* As1 C2 Mn4 Sn1 (P-6m2): vdW-DF2 (remark: not the ground state) magnetization M 1.00 Bohr magnetons per atom
* Al1 Co1 Nb1 Pt1 (F-43m): BLYP magnetization M 0.35 Bohr magnetons per atom
* Cd1 N1 O2 Ta1 (P4mm): GGA-PBEsol (remark: without LO-TO splitting) ω_max(Γ) 714 cm^-1
* Mn1 Zn1 (P4/mmm), up-up-down magnetic order: r²SCAN magnetization M 0.52 Bohr magnetons per atom
* La2 Ru1 Sc1 Se6 (Fm-3m), at 1 GPa: GGA-PBEsol mean density of states in a window of roughly ±0.2 eV centred on E_F 0.671 states/eV per atom
* Ir3 La4 Zn1 (Pmm2): SG4 mean density of states in a window of roughly ±0.2 eV centred on E_F 0.647 states/eV per atom
* wadsleyite (magnesium orthosilicate) (Imma), at 5 GPa: HSE lowest photon energy hν with α ≥ 10 μm⁻¹ 8.319 eV, reflectance at 589 nm 5.745 %, optical constant n at 589 nm 1.631, 589 nm extinction coefficient 0.000, optical constant n at 193 nm 1.773, 193 nm extinction coefficient 0.000 [observed: Mg2SiO4 (β, Imma) at ambient pressure: refractive index = 1.702 (polycrystal, at 589 nm, mean index, very fine-grained pseudo-isotropic sample)]
* Ir4 Pd3 V1 (I4/mmm), with the lattice vectors of VIr4Ni3: GGA-PBEsol c33 693.0 GPa, c44 296.1 GPa, Poisson's ratio (Hill) 0.310, polycrystalline P-wave velocity 6.447 km/s, v_t (polycrystal) 3.384 km/s, Debye temperature from elastic wave velocities 484.9 K